DFT results

r²SCAN gives a Hg-on-Cd substitution (HgCd) in wurtzite CdS (1 out of 18) a unit-cell parameter a of 4.166 angstrom, a lattice parameter c of 6.771 angstrom, a mean distance between the dopant and its 4 nearest neighbours of 2.568 angstrom and a relative change in volume per atom of 0.157 %. LDA predicts that Cr3GaN [R-3m] has an electronic density of states near the Fermi level (within about 0.4 eV) of 1.105 states/eV per atom. HSE06 gives NaAg2Cl3 [I4/mmm] a calculated E_gap of 2.89 eV. r²SCAN gives a neutral vacancy on the Sr sublattice (VSr) (15-fold site) in Sr3Zn3Al [P-1] (pure-element reservoirs, 28-atom supercell) a formation energy of 2.13 eV. HSE06 predicts that Nb2W6Mo3 [C2/m] has a calculated E_gap of 0.00 eV. MACE-MPA-0 (machine-learned potential) predicts that a neutral Ti-on-W antisite (site 1 of 3) in Hf3Ti2W3C4 [P3m1] (48-atom cell, from the pure elements) has a formation energy of -1.43 eV. r2SCAN+rVV10 gives the (110) surface of Sr2Mn2SnO8 [C2/m] (10.4 Å film) (remark: doubtful: it includes the strain energy of another functional's geometry) a specific surface energy of 1.05 J/m^2. r²SCAN gives the (010) face of Li2TlCl3 [Immm] (slab thickness = 5.1 Å) a calculated E_gap of 4.95 eV. PBEsol gives CaPbF6 [Fm-3m] a calculated E_LUMO − E_HOMO of 3.632 eV. HSE06 predicts that the (101) face of Ca5Mg4Al [P4/mmm] (slab thickness = 7.6 Å) has a calculated E_gap of 0.00 eV. r²SCAN predicts that the (010) face of RbGeF2Cl [P2_1/m] (slab thickness = 9.0 Å) has an ionisation energy of 6.11 eV. DD-r2SCANH gives a Ni-on-Ge substitution (NiGe) in alpha-quartz GeO2 (1 out of 9) (remark: doubtful) a calculated width of the largest electronic gap close to EF of 2.715 eV. In the lab, undoped GeO2 (hexagonal, quartz type, P3121) shows a band gap of 6.6 eV. r2SCAN+SOC gives Mg3La3Pt2Pd [P-62m] an average volume per atom of 23.6 Å3/atom. optB88-vdW gives the (010) surface of Nb5V [C2/m] (6.8 Å film) a work function of 4.90 eV. PBEsol predicts that Mn2FeGe3 [Cmmm] has a magnetic moment of 0.88 μB/atom. SCAN+rVV10 predicts that a neutral vacancy on the Zn sublattice (VZn) (site 3 of 3) in Mg3Cd2Zn3O8 [Cm] (periodic cell with 32 atoms) has a calculated width of the largest electronic gap close to EF of 0.449 eV and a calculated E_LUMO − E_HOMO of 0.079 eV. r²SCAN gives the (010) face of CoNi2Se4 [C2/m] (slab thickness = 5.4 Å) a mean nearest-neighbor separation of 2.294 angstrom, a vertical distance between the film's topmost and bottommost nuclei of 3.927 angstrom and a smallest interatomic separation of 2.237 angstrom. r²SCAN predicts that Ni6AgCu [P-1] has a magnetic moment of 0.48 μB/atom. HSEsol gives the (10-10) face of MgSc2B6 [P6/mmm] (slab thickness = 4.7 Å) (remark: doubtful: it includes the strain energy of another functional's geometry) a specific surface energy of 3.48 J/m^2. HSE06 predicts that a (010) slab of Au3In5Sn (≈14-Å-thick layer, film plane {110} in the underlying cubic frame, outermost In exchanged for Ag) has a work function of 4.27 eV. HSE06 gives an Al-on-Hg substitution (AlHg) (site 2 of 2) in Hg2SiS4 [I-4] (1 out of 10) (remark: doubtful: it includes the strain energy of another functional's geometry) a substitution energy of -0.81 eV. r²SCAN gives the (101) face of RhPt4Al5 [P4/m] (slab thickness = 5.6 Å) an electronic density of states near the Fermi level (within about 0.2 eV) of 0.373 states/eV per atom. r²SCAN predicts that the (101) surface of Ba2Sr2Zn [I4/mmm] (12.1 Å film) has a work function of 2.38 eV. r²SCAN predicts that Re substituting for Co in PtCoO2 [R-3m] (1 in 7) has a unit-cell parameter a of 2.863 angstrom, a lattice parameter c of 18.01 angstrom, a mean distance between the dopant and its 6 nearest neighbours of 2.014 angstrom and a relative change in volume per atom of 3.734 %. r²SCAN predicts that the (110) surface of Ge3C2 [Imm2] (8.1 Å film) has a calculated Eg (direct) of 0.427 eV. vdW-DF2 gives Pb substituting for As (site 1 of 3) in SbAs3Te6 [P21/m] (1 in 12) (remark: doubtful: it includes the strain energy of another functional's geometry) a substitution energy of -0.22 eV. SevenNet-0 (machine-learned potential) gives Be2Ge2PAs3 [C2] a B0 of 66 GPa. r2SCAN-L predicts that TaNb4Cu4Si4 [I4/m] has an electronic density of states near the Fermi level (within about 0.4 eV) of 0.326 states/eV per atom. r2SCAN+rVV10 gives Ag substituting for Ir (next to 7 Ir and 5 Ti) in TiIr2 [C2/m] (1 in 24) (remark: doubtful: it includes the strain energy of another functional's geometry) a substitution energy of 1.77 eV. r²SCAN gives NiCuAl2 [Fm-3m] a ΔHf of -0.47 eV atom⁻¹. r²SCAN predicts that neutral H in an interstitial position (H_{i}) in Ni8Ge [I4/mmm] (periodic cell with 27 atoms) has an electronic density of states near the Fermi level (within about 0.4 eV) of 0.990 states/eV per atom, a total magnetization of the cell of 11.29 Bohr magnetons and a largest atomic spin magnetic moment of 0.597 Bohr magnetons. r2SCAN+SOC gives B2 RuAl an electronic density of states near the Fermi level (within about 0.4 eV) of 0.729 states/eV per atom.